[optB86b-vdW] Mg2Zn3Se2O3 in P1: theoretical energy band gap = 1.07 eV